Calculated properties

compound & space group & case & theory & remark & result \\
\hline
gas-phase dissociation nOctSH⁺ → CH3CH2CH2CH2CH2CH2CH2CHSH + H⁺ & - & parent molecule: 1-octanethiol & ωB97M-V//ωB97X-D3(BJ) & not checked against measurements & energy of dissociation at 0 K 8.74 eV \\
In DB (neighbors: 2 As, 1 O) near the HfO$_{2}$/InAs(001) interface (In-terminated InAs) & - & 0.3 Å into the InAs from interface 1, the upper cation-terminated (001) face of InAs against HfO2, total charge +1, reaction: In-H + H on an anion → bare In + H2 & HSE06 hybrid DFT & one path at one site in one model; the atom ends bonded to another, not bare; an end point may not be fully relaxed; not checked against measurements & energy of the final configuration relative to an isolated uncharged dangling bond, H$_{2}$ in vacuum and a hole at the valence-band maximum of InAs -0.84 eV \\
N on O's site in amorphous InGaZnO4 of low density (5.24 g/cm³) & - & at an O site originally bonded to Ga at 1.86 Å, Ga at 1.88 Å, Zn at 2.04 Å & HSE06 hybrid DFT & a learned potential made the glass; not checked against measurements, and a related check on crystals missed; the RPA puts such levels lower in energy; one site in one model & charge-state transition level (+1/−1) under the CBM 1.00 eV \\
Ru & P6$_{3}$/mmc, no. 194 & substitutional Ag solute on the Ru site at the core of a basal-slip ⟨a⟩ edge dislocation, 1/3⟨11-20⟩(0001) slip system, line direction ξ = ⟨1-100⟩, 1 defect per 9.3 Å of line length & r2SCAN on PBEsol geometries & this method missed its lab check in other metals & defect–dislocation binding energy, positive for attraction 1.67 eV \\
Si(110):H & - & band of the bend of SiH bonded to Ge and two Si (2 modes per cell) at the reacting site after the step H* + H* → H2(g) (at two bonded surface atoms (Si-H and Ge-H)), slab model with a cell area of 1.3 nm² & rev-vdW-DF2 & the product may have lower forms & harmonic vibrational frequency (intensity-weighted average) 597 cm^-1 \\
initially bare α-quartz SiO2(0001), closed by siloxane bridges, after replacing 3.5 O per nm² by 2 Cl each & - & 1.44 nm² cell & rev-vdW-DF2//r2SCAN+rVV10 & a rebuilt layer, which a real surface needn't reach & shift of the vacuum level from the unmodified surface, relative to the potential deep in the slab 0.21 eV \\
F at the coincidence interface of Cu(111) with O-terminated α-quartz SiO2(0001) & - & substituting on the most compressed Cu site, one solute atom per 0.66 nm², matched at 4:1 surface cells, rotated by 0°, SiO2 strained by 2.8% and 2.8% & r2SCAN meta-GGA & not checked against measurements; an idealized interface, with no sites tried inside the SiO2 & solute segregation energy, referenced to a substitutional site in bulk Cu (negative values favour segregation) -0.05 eV \\
isolated neutral Ru–Cs atom pair & - & lowest-energy state found, separate α and β spatial orbitals & scalar-relativistic MP2 & unlike r2SCAN's & net number of unpaired spins at a separation of 2.4 Å 1 \\
amorphous Al2O3 with 7.2 OH per nm² & - & reaction [C4H7O2]* + Mo(CO)6 → [C4H7O2]Mo(CO)5* + CO at a full inhibitor layer of butanoic acid (bound by nPrCOOH + OH* → C4H7O2* + H2O; 4.5 per nm²), less one molecule per cell,, 1.11 nm² cell & optB88-vdW//r2SCAN+rVV10 & not checked against measurements; one patch of a glass that a learned potential made; the reference layer relaxed to a lower form; the slab has a lower form & reaction energy from the separated reactants to the adsorbed products 0.12 eV; ΔE, separated reactants → separated products 0.26 eV \\
dissociation of adsorbed CH$_{2}$CHC(C)O into adsorbed CHCHC(C)O and H on Mo(321) & - & - & RPBE//rev-vdW-DF2 & - & reaction barrier measured from the adsorbed reactant 0.61 eV \\
corundum-type Ga$_{2}$O$_{3}$ & - & $\mathrm{Sb_{Ga}}$, neutral defects at 1e20 cm⁻³ & HSE06 (partly with r2SCAN force constants) + T-matrix and Boltzmann transport & the same calculation in r2SCAN missed its lab check & lattice thermal conductivity perpendicular to the c axis at 300 K 12.3 W m⁻¹ K⁻¹; κ$_{ph}$(300 K) along c 13.1 W m⁻¹ K⁻¹ \\
TiN (100), bare & - & reaction acetone → C3H6O* (in which its C bonds to the surface's N), 1.16 nm² supercell, gas pressure 10 Pa & transition-state theory on optB88-vdW//r2SCAN+rVV10 & r2SCAN+rVV10 missed its lab check on sticking probabilities; the product can fall back, so it assumes a further step that takes 1 s; with estimated vibrations & log₁₀ of the net reaction rate per surface site (s⁻¹) at 150 °C, side reactions ignored -5.1; log₁₀ of the net reaction rate per surface site (s⁻¹) at 250 °C, side reactions ignored -6.8; log₁₀ of the net reaction rate per surface site (s⁻¹) at 350 °C, side reactions ignored -7.9; log₁₀ of the net reaction rate per surface site (s⁻¹) at 450 °C, side reactions ignored -8.7 \\